Q: What does DFT-PBEsol give for Ta2OsIr2NiZn2 [C222, No. 21] (chemically ordered, P-4m2)?
A: The length of lattice vector a is 5.844 Å, the b lattice parameter is 5.846 Å, the lattice parameter c is 6.702 Å, the density is 16.33 g/cm³ and the avg. NN distance rNN is 2.640 Å.